Computed values

a free-standing (001) film of 6 cation layers cut from monoclinic (P21/c) HfO2, with 1 H2O taken up on each face per 26 Å² cell / HSE06 on r²SCAN+rVV10 geometries (remark: not checked against measurements) / energy with respect to the bulk monoclinic (P21/c) phase and isolated H2O at 0 K 125.7 meV per cation
a free-standing (010) film of 6 cation layers cut from non-polar orthorhombic (Pbcn) Hf0.5Zr0.5O2, indexed on a 4.9 × 5.7 × 5.2 Å cell, Hf and Zr in alternate planes, with 2 H2O taken up on each face per 26 Å² cell / HSE06 on r²SCAN+rVV10 geometries (remark: not checked against measurements; it may have no barrier to the lower form; only metastable) / energy with respect to the bulk monoclinic (P21/c) phase and isolated H2O at 0 K 78.6 meV per cation
substrate-free ZrO2 film 8 cation layers thick, cut parallel to the (112) plane of the tetragonal P42/nmc crystal, Miller indices referred to a 3.6 × 3.6 × 5.2 Å cell, 2 H2O adsorbed per 37 Å² surface cell on each side / r²SCAN+rVV10 (remark: not checked against measurements; it may have no barrier to the lower form; only metastable) / energy with respect to the bulk monoclinic (P21/c) phase and isolated H2O at 0 K 126.3 meV per cation / energy relative to the most stable structure found for this film 29 meV per cation